compound & symmetry & case & functional & remark & result \\
\hline
BH$_{2}$OC(CF$_{3}$)(CHC(CF$_{3}$)(O))(ads) on Ru(0001) & - & - & optB88-vdW//rev-vdW-DF2 & the same calculation in rev-vdW-DF2 missed its lab check & adsorption energy (negative if bound) -3.05 eV; formation energy (against BH3(g), H2O(g), CH4(g), HF(g) and H2(g)) 4.93 eV \\
dissociation of adsorbed Ni(cyclo[CCHCHCHCH]) into Ni* and cyclo[CCHCHCHCH]* on Ni(111) & - & - & harmonic transition-state theory on rev-vdW-DF2 & this method missed its lab check on barriers; the saddle has no imaginary mode on a rigid slab & log10 of the forward rate constant in s⁻¹ (200 °C) 4.2; log10 of the forward rate constant in s⁻¹ (300 °C) 5.7; log10 of the forward rate constant in s⁻¹ (400 °C) 6.7; log10 of the backward rate constant in s⁻¹ (300 °C, per site at unit coverages) 12.3 \\
aqueous cleavage of the Ge-H bond of GeH(GeH3)2-H (a cluster model of germanium) by HO2⁻ (keeping its O-O bond) & - & 3 further explicit waters, etchant at 1 mol/L, direct path with no adduct & ωB97M-V/SMD//B3LYP-D4 & this method missed its lab check & electronic energy of the reactant complex relative to the separated reactants -26.7 kJ/mol; electronic energy of the transition state relative to the separated reactants (Ge-O forms, Ge-H breaks and H transfer) 86.1 kJ/mol; electronic energy of the product complex relative to the separated reactants -5.2 kJ/mol \\
CH$_{3}$CHC(O)CHCHCHCH* + O* -> CH$_{3}$CHC(O)CHCHCHC* + OH* on Ir (111) & - & - & r2SCAN+rVV10//rev-vdW-DF2 & not checked against measurements & reaction energy (each species adsorbed separately) 0.23 eV \\
m-HfO$_{2}$ & - & zirconium–hydrogen complex ($\mathrm{Zr_{Hf}}$–$\mathrm{H_{i}}$), net spin 1 μB at charge 0 and 0 μB at charge -1, in a metastable form at charge -1 & DFT-HSE06 & one charge is never the lowest (negative U) & mass-weighted displacement ΔQ between the charge states (0/-1) 2.09 amu^½ Å; largest displacement of an atom between the charge states (0/-1) 0.14 Å \\
InGaZnO4 & P2/m & Mn on Ga's site, with its cations ordered, net spin 3 μB at charge +1 and 4 μB at charge 0 & DD-r2SCAN + one-dimensional multiphonon theory with HSE06 coupling & from an extrapolated curve; other routes probably dominate; such values missed their lab check badly, and real capture can be far faster & direct multiphonon capture cross-section at 300 K (hole capture at charge 0) 1.5e-17 cm² \\
4H-SiC & - & nitrogen–oxygen complex ($\mathrm{N_{i}}$–$\mathrm{O_{i}}$), 4H polytype, charge -1, Cs symmetry, local vibrational mode: the 3rd highest of 5 & HSE06 at r2SCAN's lattice & may lie within the host's longitudinal optical band & harmonic wavenumber 1055 cm-1 \\
dissociative electron capture by gaseous WOCl$_{2}$ to give WOCl + Cl⁻ & - & - & ωB97M-V//ωB97X-D3(BJ) & not checked against measurements; a ground state's spin is unsure & thermochemical threshold energy at 0 K 1.10 eV \\
two-atom system of uncharged He and V in free space & - & lowest electronic state found, head-on collision, by centre-of-mass energy & scalar-relativistic MP2 & not checked against measurements & distance of closest approach (at 1 eV) 1.539 Å; distance of closest approach (at 3 eV) 1.307 Å; distance of closest approach (at 10 eV) 1.054 Å; distance of closest approach (at 30 eV) 0.805 Å; distance of closest approach (at 100 eV) 0.544 Å; distance of closest approach (at 300 eV) 0.3659 Å \\
low-cristobalite SiO$_{2}$(101) with 4.9 single silanol groups per square nanometre & - & reaction O-MoOCl3* + H2O → O-MoOCl2(OH)* + HCl (co-reactant's ligand exchange; following O-H* + MoOCl4 → O-MoOCl3* + HCl; the grafted Mo is bonded to one O of the surface), 1.63 nm² cell & ωB97M-V//r2SCAN+rVV10 & not checked against measurements & adsorption energy before reaction (negative if bound) -0.89 eV; reaction energy (from the separated reactants to the separated products) 0.27 eV; reaction energy (from the separated reactants to the separated products, at the best site found) -0.15 eV; reaction energy (from the separated reactants to the adsorbed products, before desorption) -0.18 eV; desorption energy of the gaseous product 0.46 eV \\
gaseous ZnCl2(PMe3) & - & name: dichloro(trimethylphosphine)zinc & binary-encounter-Bethe (BEB) theory on Hartree-Fock orbitals with an ωB97M-V threshold & not checked against measurements & total electron-impact ionization cross section at 70 eV 20.4 Å²; total electron-impact ionization cross section at 100 eV 19.8 Å²; total electron-impact ionization cross section at 200 eV 15.8 Å²; total electron-impact ionization cross section at 500 eV 9.42 Å²; total electron-impact ionization cross section at 1000 eV 5.79 Å² \\
a-In–Ga–Zn–O with cation ratio In:Ga:Zn = 1:2:1 & - & In atom (neighbours O at 2.06, 2.07, 2.17 and 2.29 Å; H at 1.77 Å; nearest metal Ga at 3.07 Å; 1.77 Å from the defect) at an O vacancy holding two H (charge 0; as two H on metals; the missing O was bonded to 3 In; nearest metals In at 2.1 Å, In at 2.1 Å, In at 2.1 Å, Ga at 3.2 Å and Zn at 3.7 Å) & LAK on r2SCAN geometries & such values missed their lab check, which had only other elements; a learned potential made the glass & quadrupole coupling C_Q of ¹¹⁵In -265 MHz; field-gradient asymmetry η 0.72 \\
an O vacancy with added 2 H near the interface of amorphous HfO2 on amorphous InGaZn4O7 & - & 6.7 Å into the amorphous InGaZn4O7 from interface 1 & DFT-HSE06 & one site in one model; the passivant doesn't stay bonded at the defect & net spin moment (charge state +4) 0.00 μB \\
CrB-type HfAl & Cmcm & r2SCAN structure, axes a < c < b & DFT-PBEsol & - & ballistic conductance per area (across the (001) plane) 0.429 ×10¹⁵ S/m²; ballistic conductance per area (across the (100) plane) 0.830 ×10¹⁵ S/m²; ballistic conductance per area (across the (010) plane) 0.410 ×10¹⁵ S/m²; ballistic conductance per area (across the (110) plane) 0.812 ×10¹⁵ S/m²; ballistic conductance per area (across the (101) plane) 0.740 ×10¹⁵ S/m²; ballistic conductance per area (across the (011) plane) 0.425 ×10¹⁵ S/m² \\
B2 ScAg & Pm$\bar{3}$m & r2SCAN structure & LAK + Boltzmann transport with a constant relaxation time & the same calculation in r2SCAN missed its lab check on Hall coefficients for a constant mean free path & ordinary weak-field Hall coefficient at 295 K (negative if electron-like) 0.454 ×10⁻¹⁰ m³/C \\
gaseous PdO(OH)⁻ & - & triplet, anion of: hydroxooxopalladium & ωB97X-D3(BJ) & - & shortest Pd-O distance (center to ligand) 1.792 Å; longest Pd-O distance (center to ligand) 1.989 Å; O-Pd-O angle 180 degrees \\
wurtzite GaN & P6$_{3}$mc & substitutional silicon impurity at the nitrogen site ($\mathrm{Si_{N}}$), charge 0, spin 1/2, about C1 symmetry, nucleus: Ga with 4 N at 1.93 to 1.95 Å, 4.94 Å from the atom with the most spin & DFT-HSE06 & - & quadrupole coupling eQVzz/h of ⁶⁹Ga -3.81 MHz; field-gradient asymmetry η 0.87; net spin on the atom (in its Voronoi cell) 0.005 electrons; net s spin on the atom (in its PAW sphere) 0.001 electrons; net p spin on the atom (in its PAW sphere) 0.004 electrons; net d spin on the atom (in its PAW sphere) 0.001 electrons \\
polar orthorhombic (Pca21) ZrO$_{2}$ & - & (011) film at -2% biaxial strain, single domain, axis 1 the long one and 3 along the polarization as counted from fluorite & DFT-r2SCAN & not checked against measurements & elastic constant C11 423 GPa; elastic constant C22 420 GPa; elastic constant C33 395 GPa; elastic constant C23 141 GPa; elastic constant C13 132 GPa; elastic constant C12 173 GPa \\
F⁻ attack in aqueous solution that breaks the Si–Si bond of SiHF-Si on a (100)-type edge of a ten-atom silicon cage passivated with hydrogen & - & 3 further explicit waters, etchant at 1 mol/L, associative path & PBE0-D3(BJ)/SMD//B3LYP-D4 & this method missed its lab check & Gibbs energy of the product complex relative to the separated reactants (25 °C) -46.4 kJ/mol \\
aqueous [Pt(OH)2(H2O)4]²⁺ & - & octahedral, singlet & B3LYP-D4/C-PCM with 12 explicit outer waters & - & mean bond length from Pt to hydroxide 1.982 Å; mean bond length from Pt to water 2.048 Å; mean number of hydrogen bonds donated to the outer waters 10; mean number of hydrogen bonds accepted from the outer waters 4.3 \\
gas-phase reaction Mo(CO)5 + Si(NH2)(OSiH3)3 → MoH(NHSi(OSiH3)3)(CO)5 & - & second reactant: a molecular model of an amino group on oxide; surface modeled: silicon oxynitride & transition-state theory with Eckart tunneling on r2SCAN-D4//ωB97X-D3(BJ) & not checked against measurements; the pair has a much lower bound form, so the molecule may stay on the site instead & log10 of the rate constant in cm³ molecule⁻¹ s⁻¹ (100 °C, high-pressure limit) -27.0; log10 of the rate constant in cm³ molecule⁻¹ s⁻¹ (200 °C, high-pressure limit) -24.8; log10 of the rate constant in cm³ molecule⁻¹ s⁻¹ (300 °C, high-pressure limit) -23.3; log10 of the rate constant in cm³ molecule⁻¹ s⁻¹ (400 °C, high-pressure limit) -22.2 \\
gaseous SbMe & - & name: methylantimony & B2GP-PLYP-D3(BJ)//ωB97X-D3(BJ) & not checked against measurements & vertical ionization energy 7.96 eV; adiabatic ionization energy 7.90 eV; vertical electron affinity 0.85 eV; adiabatic electron affinity 0.93 eV; anion vertical detachment energy 0.91 eV \\
InP & F$\bar{4}$3m & intrinsic SF on (111), with 10×10²⁰ free holes per cm³ & LDA on r2SCAN geometries & not checked against measurements & fault energy 23.0 mJ/m² \\
a-Al$_{2}$O$_{3}$ with an OH site density of 7.2 sites/nm² & - & reaction O-H* + MoF6 → O-MoF5* + HF at a full inhibitor layer of bis(dimethylamino)dimethylsilane (bound by SiMe2(NMe2)2 + H* → SiC4H12N* + C2H7N; 1.8 per nm²), less one molecule per cell,, 1.11 nm² cell, gas at 10 Pa & transition-state theory on rev-vdW-DF2//r2SCAN+rVV10 & not checked against measurements; one patch of a glass that a learned potential made; the slab has a lower form; with estimated vibrations & log10 of the net rate per site in s⁻¹, ignoring competing reactions (250 °C) 2.4; log10 of the net rate per site in s⁻¹, ignoring competing reactions (400 °C) 1.6; log10 of the net rate per site in s⁻¹, ignoring competing reactions (550 °C) 1.2 \\
rearranged form of bare β-Si3N4(0001), after replacing 2 N by 3 O at 0.7 places per nm² & - & 1.50 nm² cell & r2SCAN+rVV10 & - & shift of the vacuum level from the unmodified surface (against the potential deep in the slab) 0.06 eV \\
a free-standing (0001) film of 4 cation layers cut from wurtzite (P63mc) AlN & - & 2×2 cell, with 3 × (OH⁻ added on the positive face and H⁺ added on the negative face) per 33 Å² cell & HSE06 on r2SCAN+rVV10 geometries & not checked against measurements & surface energy (mean of both faces, relative to the crystal and free H2O at 0 K) -0.06 J/m2; energy relative to the bulk wurtzite (P63mc) phase and free H2O at 0 K -16.1 meV per cation \\
cubic TiC & - & boron–vacancy complex ($\mathrm{B_{C}}$–$\mathrm{Vac_{C}}$), in the lowest form on its migration path & RPBE & a rival form or path lies close; not checked against measurements & lowest principal value of the elastic dipole (positive if it expands the crystal) 4.0 eV; middle principal value of the elastic dipole (positive if it expands the crystal) 4.6 eV; highest principal value of the elastic dipole (positive if it expands the crystal) 5.8 eV \\
interstitial H in non-crystalline Ga-Zn oxide of metal ratio Ga:Zn = 2:1 & - & charge +1, as a hydroxyl whose O is bonded to Ga at 1.89 Å, Zn at 2.10 Å, with the next O 1.57 Å from H & DFT-r2SCAN & a learned potential made the glass; this method's wavenumbers just missed their lab check & harmonic O-H stretch wavenumber 2987 cm-1; O-H bond length 1.000 Å; Bader charge of H 0.62 e \\
gaseous AlBr3 & - & - & rev-vdW-DF2//r2SCAN+rVV10 & only r2SCAN+rVV10 has a lab check's verdict & dimerisation energy (per dimer, negative if bound) -1.13 eV \\
dimerized Ge(100)-(2×1) surface saturated with one H atom per dimer atom & - & reaction Ge-H* + Ge2H6 → Ge-GeH2(GeH3)* + H2, 1.28 nm² cell, gas at 10 Pa & transition-state theory on r2SCAN+rVV10 & this method missed its lab check on sticking probabilities; a lower path may exist & Arrhenius activation energy of the reaction from the adsorbed state (250 °C) 1.73 eV; log10 of the prefactor of the reaction from the adsorbed state in s⁻¹ (250 °C) 12.3; log10 of the rate constant of the reaction from the adsorbed state in s⁻¹ (250 °C) -4.4; log10 of the reverse rate constant in s⁻¹ (250 °C) -10.4; log10 of the reaction probability per collision (250 °C) -17.5 \\
gas-phase reaction ScCp2Cl → ScCp2 + Cl & - & - & a collision-limit estimate on ωB97M(2)//PBE0-D3(BJ) with Lindemann falloff & not checked against measurements & log10 of an upper bound on the rate constant in s⁻¹ (300 °C, in 100 Pa of N2) -27.6 \\
(Zn, Hf)-codoped w-Al$_{0.75}$Sc$_{0.25}$N with Zn on 2.08% and Hf on 2.08% of cation sites & - & stress-free, one quasi-random Al34Sc12HfZnN48 cell & DFT-HSE06 & not checked against measurements & lattice constant a 3.234 Å; lattice constant c 5.013 Å \\